## CsRbCu2TiSnO6 (P21/m), (001) surface
HSE06, as a correction to r2SCAN+rVV10 results
ionization potential from the HSE06 hybrid functional: 3.17 eV
HSE06 electron affinity of the most stable surface: 0.65 eV

## BeGaAsTe (Pmn21), (010) surface, against: water
HSE06, as a correction to r2SCAN+rVV10 results
ionization potential from the HSE06 hybrid functional: 5.37 eV
EA (HSE06): 3.15 eV

## TlAgThS3 (Cmcm), (010) surface
HSE06, as a correction to r2SCAN results
ionization potential from the HSE06 hybrid functional: 5.47 eV
EA (HSE06): 2.73 eV

## Mg2ZnO3 (Immm), (001) surface
HSE06, as a correction to r2SCAN results
ionization potential from the HSE06 hybrid functional: 5.87 eV
EA (HSE06): 1.11 eV

## La2Si2O7 (P21/c), (10-1) surface, against: SiC
HSE06, as a correction to r2SCAN results
ionization potential from the HSE06 hybrid functional: 8.09 eV
EA (HSE06): 1.62 eV

## PbBi6O4(PO4)4 (P-1), (001) surface, against: InP
HSE06, as a correction to r2SCAN results
remark: about 0.9 eV less on a face of like energy
ionization potential from the HSE06 hybrid functional: 7.27 eV
EA (HSE06): 2.57 eV

## Ag2Nb3O7F3 (P21), (100) surface
HSE06, as a correction to r2SCAN results
ionization potential from the HSE06 hybrid functional: 9.51 eV
EA (HSE06): 5.89 eV

## CsKLiCuTe2 (P-4m2), (001) surface
HSE06, as a correction to r2SCAN+rVV10 results
ionization potential from the HSE06 hybrid functional: 1.69 eV
HSE06 electron affinity of the most stable surface: -0.24 eV

## Cd2Pd(BF4)2F6 (P-3), (0001) surface
HSE06, as a correction to r2SCAN+rVV10 results
ionization potential from the HSE06 hybrid functional: 12.00 eV
HSE06 electron affinity of the most stable surface: 7.62 eV

## Bi6MoO9Cl6 (C2/m), (001) surface
HSE06, as a correction to r2SCAN+rVV10 results
ionization potential from the HSE06 hybrid functional: 8.96 eV
EA (HSE06): 5.77 eV

## CrB2O6 (P21), (001) surface
HSE06, as a correction to r2SCAN+rVV10 results
ionization potential from the HSE06 hybrid functional: 10.00 eV
HSE06 electron affinity of the most stable surface: 6.18 eV

## N2H8ThW6S20Br8Cl6 (P-1), (001) surface, against: water
HSE06, as a correction to r2SCAN+rVV10 results
remark: from the mean of two faces 0.6 eV apart
ionization potential from the HSE06 hybrid functional: 5.87 eV
EA (HSE06): 2.84 eV

## CaMo3F20 (P-1), (021) surface
HSE06, as a correction to r2SCAN+U+rVV10 results
ionization potential from the HSE06 hybrid functional: 11.13 eV
HSE06 electron affinity of the most stable surface: 6.56 eV

## Bi2GaZrVO9 (Cm), (010) surface
HSE06, as a correction to r2SCAN+rVV10 results
ionization potential from the HSE06 hybrid functional: 10.42 eV
HSE06 electron affinity of the most stable surface: 7.70 eV

## CuF2 (Pnnm), (110) surface
HSE06, as a correction to r2SCAN+rVV10 results
ionization potential from the HSE06 hybrid functional: 9.07 eV
HSE06 electron affinity of the most stable surface: 4.90 eV

## Cu2CdSiSe2S2 (C2), (100) surface
HSE06, as a correction to r2SCAN+rVV10 results
ionization potential from the HSE06 hybrid functional: 5.44 eV
EA (HSE06): 3.53 eV